Calculated properties

Within HSE06 on r2SCAN geometries, an O atom (bonded to 1 In, 1 Ga and 2 Zn; 2.52 Å from the defect) at an O vacancy (charge 0; the missing O was bonded to 3 In and 1 Zn; nearest metals In at 1.3 Å, In at 2.1 Å, Zn at 2.2 Å, In at 2.9 Å and Ga at 3.0 Å) in amorphous InGaZnO4 (remark: such values missed their lab check; a learned potential made the glass) is found to have an electric quadrupole coupling constant C_Q of the O-17 nucleus of -2.32 MHz.